DFT results

| formula | symmetry | functional | effective mass of electrons [m_e] |
|---|---|---|---|
| YGaF6 | Fm-3m | r2SCAN | 0.61 |
| NaBiSeTe | R3m, #160 | PBEsol | 0.14 |
| CsBaCO3F | P-6m2, #187 | LDA | 0.53 |
| Fr2NaAlF6 | Fm-3m, #225 | LDA+SOC | 0.38 |
| PbGeSTe | Cm, #8 | HSE06 | 0.20 |
| CaMgSe2 | P4/mmm, #123 | LDA | 0.27 |
| CsK4CuO2S | P4/mmm, #123 | MS-B86bl | 0.75 |
| AgHfPO5 | C2/c, #15 | PBEsol | 0.52 |